Calculations on the (110) monoclinic Cr$_2$FeSe$_4$ surface (space group C2/m) (10.2 Å thick) with HSE06 hybrid DFT (remark: doubtful: it includes the strain energy of another functional's geometry) yield a surface energy of 0.30 J/m2. Calculations on Te-site Se in tetragonal Ag$_2$Pd$_5$Te (space group I4mm) (site fraction 1/4) with HISS yield a density of states within about 0.4 eV of the Fermi level of 0.259 states/eV per atom. Calculations on the (110) tetragonal In$_2$SbTe surface (space group P4/mmm) (9.1 Å thick) with DFT (PBEsol) yield a density of states within about 0.2 eV of the Fermi level of 0.366 states/eV per atom. With HSE06 hybrid DFT, we obtain for the (11-20) surface of BaMg2Au (space group R3m) (9.6 Å film) a density of states within about 0.2 eV of the Fermi level of 0.668 states/eV per atom. With DFT-LDA, we obtain for the (100) monoclinic TiZrGeSi$_3$ surface (space group C2) (4.3 Å thick) (remark: doubtful: it includes the strain energy of another functional's geometry) a surface energy of 1.66 J/m2. With DFT (PBEsol), we obtain for the (11$\bar{2}$0) rhombohedral RhLaSr$_2$ surface (space group R3m) (4.1 Å thick) (remark: doubtful: the cells may differ in a second way, such as a distortion that only some of them made, so their differences needn't come from the stated change) a surface energy of 0.45 J/m2. Calculations on Zn-site Co in sphalerite (zinc monosulfide) (25% Co-doped) with PBEsol+DMFT yield a largest lasting moment of a d shell in the paramagnet of 2.821 μB and a largest instantaneous moment of a d shell of 2.859 μB. With r2SCAN meta-GGA, we obtain for the (100) orthorhombic Sc$_3$CAs surface (space group Cmcm) (5.3 Å thick) a surface energy of 1.78 J/m2. With r2SCAN meta-GGA, we obtain for the (100) orthorhombic H$_2$MnOCl$_2$ surface (space group Pnma) (8.9 Å thick) a surface energy of 0.23 J/m2. With HSE06 hybrid DFT, we obtain for the (11$\bar{2}$0) rhombohedral HgCd$_2$O$_3$ surface (space group R$\bar{3}$m) (5.1 Å thick) a calculated smallest direct gap of 1.915 eV. With DFT (PBEsol), we obtain for Sc3GaN4 (space group Pmmm) a calculated widest gap near the Fermi level of 0.313 eV and a calculated gap between filled and empty levels of 0.313 eV. With r2SCAN+SOC, we obtain for the (100) tetragonal ZrScS surface (space group P4/nmm) (3.6 Å thick) a calculated band gap of 0.00 eV.